Simulation summary

F6LiMnV (P321, No. 150) by r2SCAN+U → lowest optical vibration at Γ 104 cm⁻¹
GeHfS3 (Pnma, No. 62) by r2SCAN+rVV10 → lowest optical vibration at Γ 28 cm⁻¹, highest vibration at Γ, with the longitudinal shift 346 cm⁻¹
Cs3S3Sb (P213, No. 198) by r2SCAN+rVV10 → lowest optical vibration at Γ 27 cm⁻¹, highest vibration at Γ, with the longitudinal shift 342 cm⁻¹, mean frequency of the polar vibrations 47 cm⁻¹
Ag3Se4Ta (P-43m, No. 215) by r2SCAN+rVV10 → lowest optical vibration at Γ 33 cm⁻¹, highest vibration at Γ, with the longitudinal shift 255 cm⁻¹, polar coupling factor 1/ε∞ − 1/ε0 0.0124